With r²SCAN, we obtain for ZrGa$_3$ [I4/mmm] a free-carrier plasma frequency of 5.22 eV, a √⟨v_F²⟩ of 8.30 ×10⁵ m/s, a resistivity–mean free path product (ρλ) of 15.5 ×10⁻¹⁶ Ω m², a lowest plasma frequency ω$_p$ of 4.87 eV, a max. plasma freq. of 5.38 eV and a figure of merit ρλ along the optimal transport axis of 15.1 ×10⁻¹⁶ Ω m².

Calculations on Cr$_3$GeN [P-42$_1$m] with r²SCAN yield an elastic constant C$_{11}$ of 195 GPa, an elastic constant C$_{12}$ of 83.5 GPa, an elastic constant C$_{13}$ of 83.0 GPa, an elastic constant C$_{33}$ of 255 GPa, an elastic constant C$_{44}$ of 52.9 GPa and an elastic constant C$_{66}$ of 99.1 GPa.

Calculations on Ba$_4$Mn$_3$PuO$_{12}$ [C2/m] with r2SCAN+U yield an average Bader volume of Ba of 22.5 Å³, an average Bader volume of Mn of 6.6 Å³, an average Bader volume of Pu of 15.1 Å³ and an average Bader volume of O of 12.9 Å³.

Calculations on CaCrP$_2$O$_7$ [P-1] with r2SCAN+U yield a hole effective mass at 5° from the b axis of 18 m₀ and a hole eff. mass (11° from bc-plane normal) of 34 m₀.